First-principles data

Formula & Case & Functional & Remark & Intensity-weighted band center in the harmonic approximation [1/cm] & Anharmonic frequency (Morse estimate) [1/cm] & Harmonic frequency ω of the deuterated analog (D for H) [1/cm] \\
\hline
otherwise H-saturated Si(110) surface & band of the Si-H stretch of SiH3 bonded to Si (2 modes per cell) at the reacting site after the step Si2H6(g) → Si2H5* + H* (at two bonded surface atoms (bare Ge and bare Ge)), simulation cell of 1.3 nm² & r2SCAN+rVV10 & the product may have lower forms & 2207 & 2130 & 1583 \\